Computed values

scheelite-type WBaO4, (001) plane strained biaxially by -1% | r²SCAN | wavenumber of the lowest-lying optical phonon at the Brillouin zone centre (negative if imaginary): 60.08 cm^-1 | mean electronic dielectric constant ε∞: 3.283 | orientationally averaged refractive index in the long-wavelength limit: 1.812 | ne − no: 0.000 [lab value: unstrained WBaO4 (tetragonal, I41/a): refractive index = 1.84 (at 1064 nm)]